DFT results

When the reaction Ga-O + H2S → Ga-SH + H-O of one molecule with one Ga-O bond in amorphous-phase Ga2O3 (in the product state after cleavage of one typical Ga–O bond (length 1.85 Å, Ga–O–Ga angle 126°, Ga center bound to 5 O, departing O to 2 Ga)) is calculated with r2SCAN+rVV10 (remark: a learned potential made the glass; other bonds change too; the attacked bond doesn't fully break), the net charge on the attacked Ga by Bader partitioning is 1.98 e, the Bader charge on the leaving O atom is -1.30 e, the Bader charge on the S atom of the molecule is -0.48 e and the partial charge (Bader) on the transferred H is 0.66 e.